DFT results

Q: What does BEEF-vdW give for a free-standing 2D crystal of Ga6Te4SeS (remark: doubtful)?
A: The ionization potential (IP) is 5.59 eV.

Task: estimate the mTASK result for the monoclinic ordered In0.6Al0.4P0.8As0.2(100) surface (C2, monoclinic) (thickness t = 4.5 Å).
Answer: ionization potential (IP) 5.55 eV